Calculated properties

Formula  Space group  System  Theory  Remark  Defect formation energy relative to the lowest-energy Cl site at the Cu-rich limit where a native defect becomes spontaneous [eV]  Defect formation energy relative to the lowest-energy Cl site at the Al-rich limit where a native defect becomes spontaneous [eV]  Formation energy relative to the most stable Cl site, at the midpoint of the chemical potential range [eV]
CuAl  C2/m  Clᵢ center, one Cu displaced off-site, unit-cell angle β = 125°  DFT (r2SCAN)  not checked against measurements; a lower pair with a displaced host atom isn't counted  0.50  0.66  0.43